Calculated properties

Within r2SCAN+rVV10, a C atom (bonded to 3 H and Al; C-Al 1.93 Å) of intact adsorbed AlMe2Cl on amorphous HfO2 surface at a coverage of 6.7 F atoms per nm² (surface coverage 0.84 nm⁻²) (remark: one small patch, and a learned potential made the glass; the surface is metastable, as it has a lower form) is found to have a shortest C–H bond length of 1.09 Å, a maximum C–H bond length of 1.10 Å and a perpendicular height above the outermost heavy atom of the adsorbate-free substrate of -0.3 Å.

MgCl2 stacked on PtSe2 in parallel orientation, AbC CaB registry (stacking written from the bottom layer up, anion sites capitalized, lattice mismatch fully accommodated by strain) was studied in r2SCAN+rVV10 (remark: not checked against measurements), where its E − E(AbC AbC) equals 52.88 meV per unit cell, its spacing of the atomic planes bounding the van der Waals gap equals 3.817 Å and its ΔV (top vacuum − bottom vacuum) equals 77.7 mV.

Within TASK, H_i near the HfO2/InAs(001) interface with In termination (4.7 Å into the amorphous HfO2 from interface 2, the lower cation-terminated (001) face of InAs against HfO2, bonded to 1 O at charge +1, bonded to 2 Hf at charge -1) (remark: one site in one model; one charge is only metastable; the same calculation in HSE06 missed its lab check) is found to have a thermodynamic charge-state transition energy (+1/0) from the valence band top of InAs of 3.01 eV, a thermodynamic charge-state transition energy (+1/-1) from the valence band top of InAs of 1.03 eV and a thermodynamic charge-state transition energy (0/-1) from the valence band top of InAs of -0.96 eV.

The removal of one surface atom as GeBr2(g) on Ge(100)-(2×1), with one H on each dimer atom, after replacing 4.7 H per nm² by Br (1.28 nm² cell) was studied in HSE06//r2SCAN+rVV10 (remark: not checked against measurements; an upper bound), where its removal energy of the most easily removed site found, with surface species providing any ligands equals 3.43 eV.

Mg on B's site next to interstitial H in h-BN (P63/mmc) (at the measured lattice, charge +1, spin 1/2, about C1 symmetry, nucleus: B with 3 N at 1.44 to 1.45 Å, 1.44 Å from the atom with the most spin) was studied in HSE06 hybrid DFT (remark: in a test radical the isotropic part was over 25% off the all-electron value), where its ¹¹B isotropic HFCC equals -13.6 MHz and its dipolar hyperfine coupling T of ¹¹B (A∥ = a_iso + 2T) equals 4.92 MHz.

One impact of a neutral 25 eV Ne atom on rearranged form of bare β-Si3N4(0001) (incident along the normal, aimed at a point 0.1 Å from the highest Si atom, on a line that passes 0.10 Å from Si 0.6 Å below the top and 1.66 Å from N at the top, slab at 0 K, at the moment of the greatest force on the projectile) was studied in r2SCAN+rVV10 on r2SCAN geometries (remark: not checked against measurements; one trajectory, not a mean), where its potential energy referenced to the undisturbed surface and a distant projectile equals 16.54 eV.

Sn at the Ir/SiO2 coincidence phase boundary, (111) plane of Ir against the O-terminated (0001) plane of α-quartz SiO2 (one impurity atom per 0.83 nm², near-coincidence match of 13:4 surface cells, in-plane rotation 13.9°, misfit accommodated by straining SiO2 -0.4% and -0.4%) was studied in DFT (PBEsol) (remark: the same calculation in r2SCAN missed its lab check; an idealized interface, with no sites tried inside the SiO2; the partner has distorted; the fracture surfaces are metastable; the bare oxygen-rich face may have a lower form), where its change in ideal work of separation per segregant atom, Rice-Wang thermodynamic model, segregant on the Ir fracture surface (negative if embrittling) equals -0.30 eV.

One impact of a neutral 35 eV Ar atom on non-crystalline SiO2 with F, in reconstructed form (normal incidence, aim point 0.1 Å from the highest-lying Si, line–atom distances 0.89 Å (F, 0.8 Å above top) and 0.10 Å (Si, 0.4 Å below top), 0 K slab, at the peak of the force on the projectile) was studied in PBEsol on r2SCAN geometries (remark: not checked against measurements; one trajectory, not a mean; a learned potential made the glass), where its potential energy referenced to the undisturbed surface and a distant projectile equals 8.56 eV.

The 84 O atoms in amorphous In-Zn oxide (In:Zn = 1:2) (defect-free, quenched sample 7) was studied in r2SCAN meta-GGA (remark: not checked against measurements; a learned potential made the glass), where its mean O 1s core-level binding-energy shift in the initial-state approximation for the 7 sites bonded to 4 Zn, with respect to the mean of all O sites equals -0.01 eV.

an isolated Mn adatom on Mo(110) under 3% biaxial compressive strain was studied in DFT (PBEsol) (remark: not checked against measurements), where its lowest-barrier direction's hop activation energy equals 0.297 eV.

Within HSE06 hybrid DFT, a manganese-on-zirconium substitution (MnZr) in monoclinic ZrO2 (charge -2, spin 5/2, about C1 symmetry, nucleus: Mn with 7 O at 2.09 to 2.45 Å, part of the defect and with the most spin) is found to have a spin-up minus spin-down electron count in the atom's Voronoi cell of 4.663 electrons, a Ns↑ − Ns↓ in the atom's PAW sphere of 0.018 electrons, a PAW-sphere p spin population of the atom of 0.021 electrons and a d-orbital spin population in the atom's PAW sphere of 4.545 electrons.

Within rev-vdW-DF2, the reaction CoCp2* → Co(Cp)* + (Cp)* on Co/Si-terminated CoSi(100) precovered with 20.5 Co per nm² (A = 1.56 nm²) (remark: this method missed its lab check on clean surfaces' barriers; the path may rise further; only an estimate, as no saddle converged) is found to have an apparent activation energy relative to the gas-phase reactant of -0.85 eV.

Within B3LYP-D4/C-PCM, aqueous Mo-O scission with HF2⁻ as the etching species (MoO2(OH)-OMoO2OH cluster for MoO3) (1 M etchant, 3 more waters treated explicitly, bond from the metal to the incoming group forms first) (remark: this method missed its lab check; a lower path may exist; the metal has fewer neighbors than in many solids, so may react far more easily than its film; the metal may hold too few waters; ωB97M-V's barriers on metals are below measured ones; forms with a further bridge, which can be much lower, were left out) is found to have a Gibbs free energy increase at 25 °C between the two points that define the ωB97M-V barrier of 0.0 kJ/mol.

Within r2SCAN on r2SCAN+rVV10 geometries, an O atom (in C5H3F6O2; bonded to H and C; donating an H bond to O) of reacted hexafluoroacetylacetone (enol) (turned into C5H3F6O2 (with H from the slab, on Si)) on Si(110) surface with each outermost Si atom capped by one H atom (surface coverage 0.80 nm⁻²) (remark: other products may be lower) is found to have a Q_Bader of O (ground state) of -1.17 e, a q_Bader(O) with the core hole (hole charge included) of -0.76 e and a Bader electrons gained by the adsorbate upon core-hole creation (overestimates the charge transfer) of 0.11.

Within LAK on r2SCAN geometries, ZnO:Nb (P6₃mc) with [Nb] = 5.9×10²⁰ cm⁻³ (1.39% of Zn sites) (neutral dopants in periodic images, cell of undoped host at r2SCAN, Cs, no SOC) (remark: not checked against measurements; another form is close in energy, and other methods may prefer it) is found to have a mean energy of the fourth-lowest majority-spin Nb d level in the conduction band (above the valence band edge) of 4.33 eV, a bottom of the fourth-lowest majority-spin Nb d level in the conduction band (above the valence band edge) of 4.02 eV, a top of the fourth-lowest majority-spin Nb d level in the conduction band (above the valence band edge) of 4.75 eV, a filling of the fourth-lowest majority-spin Nb d level in the conduction band of 0.0 % and a share on Nb of the fourth-lowest majority-spin Nb d level in the conduction band of 46 %.

Within CCSD(T)//ωB97X-D3(BJ), the gas-phase dissociative electron attachment e⁻ + Nb(NtBu)Br → NbBr⁻ + NtBu (remark: not checked against measurements; some of this molecule's thresholds have a large triples correction; a ground state's spin is unsure) is found to have a thermochemical threshold Eth(0 K) of 4.59 eV.

A surface N atom (bonded to 3 Ga, and to Mg of the adsorbate; 0.1 Å above the adsorbate-free surface's top heavy atom) beside intact adsorbed MgCp2 on clean GaN(10-10) (surface coverage 1.01 nm⁻²) was studied in r2SCAN ΔSCF on r2SCAN+rVV10 geometries (remark: its lab check passed, but had no case like this; partly dissociated, with a bond stretched by over 18%), where its N 1s binding energy (referenced to the vacuum level of the adsorbate-free surface, calibrated to one measured line) equals 401.61 eV, its XPS chemical shift of N 1s from the substrate component equals -0.18 eV, its initial-state N 1s chemical shift referenced to the substrate signal equals -0.23 eV and its N 1s core-level shift from the substrate line (final-state part only) equals 0.05 eV.

Within r2SCAN meta-GGA, a Ga atom (neighbours O at 1.93, 1.98, 2.00, 2.08 and 2.18 Å; H at 1.63 Å; nearest metal In at 3.12 Å; 1.63 Å from the defect) at interstitial H (charge -1; as H on metal; nearest metals Ga at 1.6 Å, Ga at 1.6 Å, Ga at 2.5 Å, Ga at 3.1 Å and Ga at 3.3 Å) in amorphous multicomponent oxide with In, Ga and Zn cations in a mole ratio of 1:4:1 (remark: such values missed their lab check; a learned potential made the glass; usually not the lowest form at this charge; includes a lasting rearrangement of the glass) is found to have a nuclear quadrupole coupling constant C_Q of ⁷¹Ga of -17.6 MHz and a ηQ of 0.62.

the reaction CH3OH* → CH2OH* + H* on Rh(111) precovered with 3.0 PF3 per nm² (1.01 nm² cell) was studied in harmonic transition-state theory on rev-vdW-DF2 (remark: this method missed its lab check on clean surfaces' barriers; any barrier to entering the layer is left out), where its base-10 logarithm of the reaction probability per incident gas molecule at 300 °C, if not blocked by the layer equals -2.3.

Within HSE06 hybrid DFT, an O vacancy with added NH near the interface of amorphous Al2O3 on amorphous InGaZnO4 (6.4 Å into the amorphous InGaZnO4 from interface 1) (remark: one site in one model; a metastable level; the glass itself may hold the carrier; the passivant doesn't stay bonded at the defect; includes a wider rearrangement of the stack; an unsure charge correction; its depth differs with its charge; this method missed its lab check) is found to have an E(+2/+1) − EV, with EV of amorphous InGaZnO4 of 2.55 eV.

Within r2SCAN meta-GGA, an O vacancy with added H and OH near the interface of GeO2 on Ge(001) (0.4 Å into the amorphous GeO2 from interface 1) (remark: one site in one model; shallow levels aren't counted; a lower structure may be missing) is found to have a stable charge q for EV ≤ EF ≤ EC of Ge of 0.00 e.

A cobalt-on-zinc substitution (CoZn) in cubic ZnS (total magnetic moment 3 μB for q = 0 and 2 μB for q = -1) was studied in DD-r2SCAN (remark: such values missed their lab check), where its vertical photoluminescence energy for electron capture at charge 0 equals 0.38 eV, its vertical defect-to-conduction-band transition energy, initial charge -1 equals 0.93 eV, its vertical photoluminescence energy for hole capture at charge -1 equals 3.00 eV and its vertical optical ionization energy, hole to the valence band, initial charge state 0 equals 3.55 eV.

Within HISS, a V_O defect in the vicinity of the interface between a-Al2O3 and the (001) surface of SnO (1.7 Å into the amorphous Al2O3 from interface 1, total charge 0, reaction: the O vacancy + H2 → 2 H on its cations) (remark: one path at one site in one model; not checked against measurements) is found to have an initial-state energy relative to the isolated neutral site and gas-phase H2 of -0.02 eV, an ETS relative to neutral site + H2(g) of 0.96 eV and an energy of the final state with respect to the neutral site plus free H2 of -0.93 eV.

A selenium-on-oxygen substitution (SeO) in bixbyite In2O3 (charge +1, spin 1/2, about C1 symmetry, nucleus: In with 6 O at 2.16 to 2.22 Å, 3.44 Å from the atom with the most spin) was studied in DD-PBE0 on HSE06 geometries (remark: this charge is never the stable one), where its CQ(¹¹⁵In) equals 170 MHz and its spin-up minus spin-down electron count in the atom's Voronoi cell equals -0.004 electrons.

Within r2SCAN meta-GGA, N on O's site next to a vacancy of La in hexagonal La2O3 (P-3m1) (charge +4, at a 4-fold site of O, C1 symmetry, local vibrational mode: the 3rd highest of 6, mostly of atoms other than the defect's N) (remark: its lab check passed, but had no case like this) is found to have a harmonic vibrational frequency of 1076 cm-1 and a localised-mode wavenumber in the harmonic approximation for ¹⁵N rather than ¹⁴N on the defect's N site of 1075 cm-1.

the elementary step Si3H8* → SiH3SiH2SiH2* + H* on the F-precovered (5.1 per nm²) Si-terminated IrSi(011) surface, axes b < a < c (A = 1.57 nm²) was studied in RPBE//rev-vdW-DF2 (remark: not checked against measurements; an adsorbed state may be short-lived; it may split as it lands), where its ΔE_rxn (species adsorbed separately) equals -1.39 eV.

the aqueous cleavage of the Si-O bond of Si(OH)3-OB(OH)3⁻ (a cluster model of borosilicate glass) by H2F3⁻ (3 further explicit waters, etchant at 1 mol/L, associative path) was studied in PBE0-D3(BJ)/SMD//B3LYP-D4 (remark: this method missed its lab check; the change with temperature is unreliable; continuum solvation is poor at so high a charge), where its log10 of the per-bond transition state theory rate in s⁻¹ at 80 °C in 1 M etchant equals 4.2.

Within r2SCAN molecular dynamics, one impact of a neutral 25 eV Ar atom on bare α-Al2O3(0001) (incident along the normal, aimed at a point 0.1 Å from the highest Al atom, on a line that passes 0.10 Å from Al at the top and 1.61 Å from O 0.1 Å below the top, slab at 0 K, depths below the host's highest atom, negative above it) (remark: one trajectory, not a mean) is found to have a change in potential energy ΔU at t = 87.6 fs of 9.46 eV, a change in potential energy ΔU at t = 108.6 fs of 9.66 eV, a change in potential energy ΔU at t = 129.6 fs of 8.41 eV, a change in potential energy ΔU at t = 150.6 fs of 6.33 eV, a change in potential energy ΔU at t = 171.6 fs of 7.34 eV and a change in potential energy ΔU at t = 213.6 fs of 6.24 eV.

The silicon–vacancy complex (SiY–VO) in C-type Y2O3 (charge 0, spin 1/2, on the Y site with 6 O at a mean 2.28 Å, about C1 symmetry, nucleus: O with 1 Si at 1.68 Å and 3 Y at 2.41 to 2.48 Å, 1.68 Å from the atom with the most spin) was studied in r2SCAN on HSE06 geometries (remark: this charge is never the stable one), where its ¹⁷O quadrupolar coupling constant CQ equals -2.36 MHz and its spin-up minus spin-down electron count in the atom's Voronoi cell equals 0.046 electrons.

Within rev-vdW-DF2, Zn(C2H5)2 adsorbed on a (0001) ruthenium surface already carrying 2.5 acetylacetonate groups per square nanometer (1.59 nm² cell, acac: acetylacetonate) (remark: an adsorbed state may be short-lived; only a state on top of the layer, and a chemisorbed one may have been missed) is found to have a net QTAIM charge on the adsorbate of -0.01 e, a work function change upon adsorption, ΔΦ of 0.00 eV and an ω_max of the adsorbate (harmonic) of 2986 cm-1.

Within r2SCAN+rVV10, a short-circuited TaC(111)/Al0.75Y0.25N(0001)/TaC(111) capacitor with a wurtzite film and Ta-terminated electrodes (film thickness 8 cation layers, ordered zigzag chains of the minor cation, B1-TaC constrained to the film's in-plane lattice, abrupt junctions, one domain, polarization towards the junction considered) (remark: not checked against measurements; the electrode is strained by up to 6.2%) is found to have an areal density of Y(film)–Ta(electrode) contacts of 8.1 per nm², a smallest interatomic separation between film-side Y and electrode-side Ta of 3.25 Å and an average length of interfacial contacts between Y atoms of the film and Ta atoms of the electrode of 3.26 Å.

An ordered monolayer of the thiol C10H5F17S (R-SH → RS* + ½ H2, R = 1H,1H,2H,2H-perfluorodecyl) on bare WC(0001), ending in W (grafting density 3.42 molecules/nm², 1 per simulation cell) was studied in rev-vdW-DF2, where its number of tail bonds in the gauche conformation equals 1 per cell, its mean number of adsorbate–substrate bonds equals 3 per molecule and its mean bond length between adsorbate S and surface W equals 2.50 Å.